Calculated properties

## SiMe3(OEt) adsorbed on hydroxylated monoclinic HfO2(-111), with 2.3 terminal OH and 2.3 bridging OH per nm², coverage 0.76 per nm², intact
ωB97M-V//r2SCAN+rVV10 results
remark: not checked against measurements
adsorption energy, defined as E(adsorbate/surface) − E(surface) − E(free adsorbate): -1.38 eV

## SiMeCl3 adsorbed on α-cristobalite SiO2(101) with 4.9 single silanols per nm², coverage 0.61 per nm², intact
ωB97M-V//r2SCAN+rVV10 results
remark: the same calculation in r2SCAN+rVV10 missed its lab check
adsorption energy, defined as E(adsorbate/surface) − E(surface) − E(free adsorbate): -0.51 eV

## PH3 on clean W(110), coverage 0.88 per nm², intact
RPBE results
remark: the same calculation in r2SCAN+rVV10 missed its lab check; at best metastable, as a reacted form is lower in r2SCAN+rVV10
adsorption energy, defined as E(adsorbate/surface) − E(surface) − E(free adsorbate): -0.94 eV

## GaMe3 adsorbed on amorphous Al2O3 with 7.2 F per nm², coverage 0.90 per nm², intact
r2SCAN+rVV10 results
remark: not checked against measurements; one small patch, and a learned potential made the glass; the surface is metastable, as it has a lower form; at best metastable, as a reacted form is lower in r2SCAN+rVV10; a bond of the surface opens
adsorption energy, defined as E(adsorbate/surface) − E(surface) − E(free adsorbate): -0.97 eV

## incoming Zn atom adsorbed on Mo(110) with 14.3 Zn per nm² already on the surface, 1.12 nm² cell
r2SCAN+rVV10//rev-vdW-DF2 results
remark: the same calculation in rev-vdW-DF2 missed its lab check on clean surfaces
energy of adsorption (negative = exothermic): -1.08 eV
coverage-induced change in adsorption energy from the clean surface (positive if weaker): 0.82 eV

## N2O adsorbed on H-terminated Si(110), with one H on each top Si atom, coverage 0.80 per nm², intact
HSE06-D3//r2SCAN+rVV10 results
remark: not checked against measurements; at best metastable, as a reacted form is lower in r2SCAN+rVV10
adsorption energy, defined as E(adsorbate/surface) − E(surface) − E(free adsorbate): -0.15 eV

## GeCl4 adsorbed on hydroxylated m-ZrO2(-111), 4.5 bridging OH nm⁻², coverage 0.75 per nm², intact
rev-vdW-DF2//r2SCAN+rVV10 results
remark: not checked against measurements; a bond of the surface opens
adsorption energy, defined as E(adsorbate/surface) − E(surface) − E(free adsorbate): -1.60 eV

## MoCl5 on β-Si3N4(0001) with surface coverages of 6.0 NH2/nm² and 6.0 NH/nm², coverage 0.67 per nm², intact
r2SCAN+rVV10 results
remark: not checked against measurements; the gap nearly closes, so it's sensitive to the cell and method
adsorption energy, defined as E(adsorbate/surface) − E(surface) − E(free adsorbate): -1.50 eV

## Ti(C5Me5)(OMe)3 adsorbed on bare Cu(111), coverage 0.67 per nm², intact
vdW-DF2 results
remark: the same calculation in r2SCAN+rVV10 missed its lab check
adsorption energy, defined as E(adsorbate/surface) − E(surface) − E(free adsorbate): -0.80 eV

## O2 adsorbed on Ru(0001) precovered with 1.3 dmbd per nm², 1.59 nm² cell, dmbd: 2,3-dimethylbutadiene
RPBE//rev-vdW-DF2 results
remark: the same calculation in rev-vdW-DF2 missed its lab check on clean surfaces; an adsorbed state may be short-lived
energy of adsorption (negative = exothermic): -1.52 eV